Simulation summary

Rh(acac)(CO) + GeH4 → RhH(GeH3)(acac)(CO) (oxidative addition, gas phase), acac: acetylacetonate / ωB97X-D3(BJ) / Ge-H distance (broken bond, in the product): 2.05 Å / Ge-H Mayer bond order (broken bond, in the product): 0.20 / Rh-Ge distance (new bond in the product): 2.37 Å / Rh-Ge Mayer bond order (new bond in the product): 0.86 / Rh-H distance (new bond in the product): 1.56 Å / Rh-H Mayer bond order (new bond in the product): 0.76